Crystal & Space group & Functional & Result \\
\hline
CaCdFe5Zn5 & #156 & PBEsol & density ρ 7.071 g cm⁻³; avg. NN distance r_NN 2.526 angstrom; unit cell dimension a 4.983 angstrom; lattice constant c 8.285 angstrom; Fe-site bond distance averaged over the first neighbor shell 2.491 angstrom \\
LiPbBr3 & #221 & PBEsol & density ρ 3.787 g cm⁻³; avg. NN distance r_NN 3.161 angstrom; unit cell dimension a 5.839 angstrom; ⟨d_NN⟩ (Li site, 12-fold coordination) 4.128 angstrom \\